DFT results

compound & space group & case & method & remark & result & expt. \\
\hline
TiW & Cmmm & - & LDA & - & density of states within about 0.2 eV of the Fermi level 1.308 states/eV per atom; mean Fermi velocity 4.305 10⁵ m/s & - \\
Co₄Al₃Fe & #123 & ε_biax = +3% in the (100) plane & LDA & doubtful & density of states within about 0.2 eV of the Fermi level 0.385 states/eV per atom; spin polarisation near the Fermi level 29.24 % & - \\
Li3Al2Bi2 & C2/m & on the lattice of Li3In2Bi2 & vdW-DF & - & density of states within about 0.2 eV of the Fermi level 0.376 states/eV per atom & - \\
YPb₃ & #221 & at a pressure of 10 GPa & PBE & - & density of states within about 0.2 eV of the Fermi level 0.544 states/eV per atom; mean Fermi velocity 7.432 10⁵ m/s & - \\
ZrTiSi4 & Amm2 & +0.5% biaxial strain in the (001) plane & PBE & - & density of states within about 0.2 eV of the Fermi level 0.242 states/eV per atom; energy relative to the unstrained cell 0.665 meV/atom; mean in-plane stress, positive in tension 1.472 GPa & - \\
bcc wolfram & - & - & r²SCAN & - & density of states within about 0.2 eV of the Fermi level 0.396 states/eV per atom; mean Fermi velocity 8.707 10⁵ m/s; shear modulus (Hill average) 159.4 GPa; Young's modulus (Hill average) 412.1 GPa; elastic constant C11 571.8 GPa; elastic constant C12 209.6 GPa & shear modulus 161 GPa (approximate value), Young's modulus 411 GPa (fiber), C11 517 GPa (bcc, single crystal), C12 204.4 GPa (bcc, 298 K) \\
FeMnPdNi & #47 & - & PW91 & - & density of states within about 0.2 eV of the Fermi level 1.060 states/eV per atom; mean Fermi velocity 3.073 10⁵ m/s; spin polarisation near the Fermi level -53.43 %; largest spin moment on one atom 3.361 μB & - \\
TaNbS8 & P422 & - & r²SCAN & - & density of states within about 0.2 eV of the Fermi level 0.235 states/eV per atom & - \\